Simulation summary

Formula & System & Functional & Remark & Result \\
\hline
elementary step NH$_{3}$(ad) → NH$_{2}$(ad) + H(ad) on acac-modified Ru(0001) (ligand density 2.5 nm⁻²) & 1.59 nm² cell, acac: acetylacetonate & r2SCAN+rVV10//rev-vdW-DF2 & not checked against measurements & reaction energy (each species adsorbed separately) -0.04 eV \\
surface reaction cyclo[CCHCH(O)CHCHCH](ads) → cyclo[CCCH(O)CHCHCH](ads) + H(ads) on Mo(110) & - & r2SCAN+rVV10//rev-vdW-DF2 & not checked against measurements & reaction energy (each species adsorbed separately) -0.18 eV \\
amorphous Al2O3 with 7.2 OH per nm² & reaction O-H* + MoCl5 → O-MoCl4* + HCl at a full inhibitor layer of ethanethiol (bound by EtSH + OH* → C2H5S* + H2O; 4.5 per nm²), 1.11 nm² cell & r2SCAN+rVV10 & not checked against measurements; one patch of a glass that a learned potential made; the slab has a lower form & reaction energy (from the separated reactants to the adsorbed products) -0.71 eV; reaction energy (from the separated reactants to the separated products) -0.43 eV \\
bare (110) face of tungsten & reaction HfI4 → HfI3* + I* at a full inhibitor layer of butanal (bound by butanal → C4H7O* + ½ H2; 4.0 per nm²), 1.48 nm² of surface per supercell & rev-vdW-DF2//r2SCAN+rVV10 & not checked against measurements; the inhibitors move aside, over an unknown barrier & reaction energy (from the separated reactants to the adsorbed products) 0.49 eV \\
reaction Ti(CH3CH(CH3)O)2* + H* → Ti(CH3CH(CH3)O)* + CH3CH(CH3)OH* on Si-terminated C49-TiSi2(021) (axes a < c < b) & - & r2SCAN+rVV10//rev-vdW-DF2 & this method puts whole depositions too far uphill; the surface itself rearranges & reaction energy (each species adsorbed separately) 1.30 eV \\
amorphous SiO2 with 4.1 OH per nm² & reaction O-H* + Mo(PhEt)2 → O-Mo(PhEt)(PhEt·H)* (Mo(PhEt)2 = bis(ethylbenzene)molybdenum) at a full inhibitor layer of (dimethylamino)trimethylsilane (bound by SiMe3(NMe2) + H* → SiC3H9* + C2H7N; 2.8 per nm²), 1.45 nm² cell & r2SCAN+rVV10 & not checked against measurements; a spectator ligand has slipped on or left its metal; one patch of a glass that a learned potential made; the slab has a lower form & reaction energy (from the separated reactants to the adsorbed products) 2.40 eV \\
*NH$_{3}$ + *F → *NH$_{2}$ + *HF on Rh(111) & - & RPBE//rev-vdW-DF2 & not checked against measurements & reaction energy (each species adsorbed separately) 0.16 eV \\
the reaction Al(iPr-amd)* → Al* + iPr-amd* on Co(0001) & iPr-amd: N,N'-diisopropylacetamidinate & RPBE//rev-vdW-DF2 & this method puts whole depositions too far uphill & reaction energy (each species adsorbed separately) 2.27 eV \\
the reaction Ta(NH)F2* → TaF2* + NH* on N-terminated ε-TaN(10-11) & - & optB88-vdW//rev-vdW-DF2 & this method puts whole depositions too far uphill & reaction energy (each species adsorbed separately) 0.21 eV \\
loss of one O atom from adsorbed WO$_{2}$Cl$_{2}$ to the surface, forming WOCl$_{2}$* and O*, on Si-terminated WSi$_{2}$(112) in the tetragonal phase & - & optB88-vdW//rev-vdW-DF2 & this method puts whole depositions too far uphill; the surface itself rearranges & reaction energy (each species adsorbed separately) 0.29 eV \\
NH$_{2}$* → NH* + H* on Ir(111) at a NH precoverage of 7.8 nm⁻² & slab area 1.03 × 10⁻¹⁴ cm² per cell & RPBE//rev-vdW-DF2 & not checked against measurements & reaction energy (each species adsorbed separately) 0.74 eV \\
Cl-capped silicon (100)-(2×1) surface, one Cl on each atom of the dimers & reaction Cl* + PH3 → PH2* + HCl, 1.18 nm² of surface per supercell & HSE06-D3(BJ)//r2SCAN+rVV10 & not checked against measurements; the gaseous product is hardly bound there & reaction energy (from the separated reactants to the adsorbed products) 0.58 eV \\
surface reaction CHNH* → HCN* + H* on the Al-terminated γ-TiAl(110) surface & - & rev-vdW-DF2 & not checked against measurements & reaction energy (each species adsorbed separately) -0.81 eV \\
amorphous HfO$_{2}$ surface bearing 6.7 OH groups per nm² & reaction Hf(NMe2)4 → HfC8H24N4(H)* (in which the surface's O-H bond parts, with what it took from the surface in brackets; Hf(NMe2)4 = tetrakis(dimethylamido)hafnium) at a full inhibitor layer of butanethiol (bound by BuSH + OH* → C4H9S* + H2O; 3.3 per nm²), less one molecule per cell,, 1.19 nm² of surface per supercell & r2SCAN+rVV10 & not checked against measurements; one patch of a glass that a learned potential made & reaction energy (from the separated reactants to the adsorbed products) -2.04 eV \\
amorphous Si$_{3}$N$_{4}$ with 4.3 NH$_{2}$ and 4.3 NH per 100 Å² of surface & reaction N-H* + MoO2Br2 → N-MoO2Br* + HBr, 1.16 nm² of surface per supercell & HSE06-D3(BJ)//r2SCAN+rVV10 & not checked against measurements; its edge-sharing tetrahedra may be unusually reactive; one patch of a glass that a learned potential made; the slab has a lower form & reaction energy (from the separated reactants to the separated products) -0.35 eV; reaction energy (from the separated reactants to the separated products, with the surface annealed) -0.42 eV \\
*CH$_{2}$C(O)CH$_{2}$O → *CH$_{2}$C(CH$_{2}$)O + *O over Cu(111) & - & r2SCAN+rVV10//rev-vdW-DF2 & not checked against measurements & reaction energy (each species adsorbed separately) 0.13 eV \\
reaction Co(tmeda)Cl* → Co(tmeda)* + Cl* on Si-terminated CoSi2(111) & tmeda: tetramethylethylenediamine & optB88-vdW//rev-vdW-DF2 & this method puts whole depositions too far uphill & reaction energy (each species adsorbed separately) -0.35 eV \\
otherwise H-covered Ge(110) & reaction Br* + H* → HBr(g) (recombinative desorption) at two bonded surface atoms (Ge-Br and Sn-H), 1.36 nm² cell & r2SCAN+rVV10 & not checked against measurements & reaction energy (to the separated products) 1.84 eV; reaction energy (to the adsorbed products, before desorption) 1.54 eV; desorption energy of the gaseous product 0.30 eV \\
the reaction CH2CH* → CH2* + CH* on Si-terminated MnP-type RhSi(011) (axes b < a < c) & - & RPBE//rev-vdW-DF2 & not checked against measurements & reaction energy (each species adsorbed separately) 1.18 eV \\
Hf(NH$_{2}$)I$_{4}$* → Hf(HI)(NH)I$_{3}$* on Hf/N-terminated HfN(100) & - & r2SCAN+rVV10//rev-vdW-DF2 & this method puts whole depositions too far uphill; the program warned about an electronic state & reaction energy (each species adsorbed separately) 1.55 eV \\
the reaction SiHF3* → SiF3* + H* on Mo/Si-terminated tetragonal MoSi2(110) & - & optB88-vdW//rev-vdW-DF2 & not checked against measurements & reaction energy (each species adsorbed separately) -0.17 eV \\
Si$_{2}$N$_{2}$O in the amorphous state & reaction Si-O + HCl → Si-Cl + H-O of one molecule with one Si-O bond, one 1.63 Å bond screened for low saddle-point and product energies, nearest neighbours 3 O plus 1 N for the attacked Si and 2 Si for the leaving O, whose bond angle is 120° & r2SCAN on r2SCAN+rVV10 geometries & the same calculation in r2SCAN+rVV10 missed its lab check on reaction energies; a learned potential made the glass; the attacked bond doesn't fully break & reaction energy (from the free gas and the empty glass, negative if favourable) 0.04 eV \\